Calculated properties

PBEsol run on SnAg2BeS4 in #121 finished: formation energy per atom = -0.42 eV atom⁻¹
PET-OMat-S (machine-learned potential) run on Ni4LuY3Sb4 in #215 finished: formation energy per atom = -0.90 eV atom⁻¹
r2SCAN run on PtPdLa4Si6 in #5 finished: formation energy per atom = -1.00 eV atom⁻¹
SevenNet-0 (machine-learned potential) run on TaScC2 in #160 finished: formation energy per atom = -0.50 eV atom⁻¹
optB88-vdW run on AgCa2 in #140 (remark: doubtful: it includes the strain energy of another functional's geometry) finished: formation energy per atom = -0.29 eV atom⁻¹
PBEsol+D3(BJ) run on Zn3BeSe4 in #121 finished: formation energy per atom = -0.64 eV atom⁻¹
r2SCAN+D3(BJ)-ATM run on Zn2As3Br in #15 finished: formation energy per atom = -0.43 eV atom⁻¹
LDA run on NbWB2 in Amm2 finished: formation energy per atom = -0.65 eV atom⁻¹
r2SCAN run on TaBaNO2 in #99 finished: formation energy per atom = -2.65 eV atom⁻¹
MS0 run on Ru3Nb in #194 (remark: doubtful: it includes the strain energy of another functional's geometry) finished: formation energy per atom = -0.14 eV atom⁻¹
PBEsol run on CaS2 in #71 finished: formation energy per atom = -1.34 eV atom⁻¹
HSE06 run on Sb2O2Te in #139 finished: formation energy per atom = -0.67 eV atom⁻¹
PBEsol run on Nb5TiC3 in #146 finished: formation energy per atom = -0.57 eV atom⁻¹
MACE-MPA-0 (machine-learned potential) run on Pt2Mo-type VNi2 in Immm finished: formation energy per atom = -0.23 eV atom⁻¹
HSE06 run on ZrTaCGe in #187 finished: formation energy per atom = -0.77 eV atom⁻¹
r2SCAN run on YZn2Al3 in P6/mmm finished: formation energy per atom = -0.29 eV atom⁻¹
r2SCAN run on SrFePtP2 in I-4m2 finished: formation energy per atom = -0.73 eV atom⁻¹
PBEsol run on SrSbAsO6 in P312 finished: formation energy per atom = -1.94 eV atom⁻¹
WC run on ZnSe in #87 (remark: doubtful: it includes the strain energy of another functional's geometry) finished: formation energy per atom = -0.54 eV atom⁻¹; vs observed: ZnSe (F-43m): formation enthalpy = -163 kJ/mol (298 K)
LDA run on In5GaP4Bi2 in #156 (remark: doubtful: it includes the strain energy of another functional's geometry) finished: formation energy per atom = -0.04 eV atom⁻¹
r2SCAN+SOC run on Rb2SBr4 in #139 finished: formation energy per atom = -1.23 eV atom⁻¹
PBEsol+SOC run on LuRb2CsI6 in #146 (remark: doubtful: it includes the strain energy of another functional's geometry) finished: formation energy per atom = -1.59 eV atom⁻¹
LDA run on NbRb2Cl6 in #225 finished: formation energy per atom = -1.85 eV atom⁻¹; vs observed: formation enthalpy = -1619 kJ/mol
PBEsol run on Cu3ZrY2 in #164 finished: formation energy per atom = -0.13 eV atom⁻¹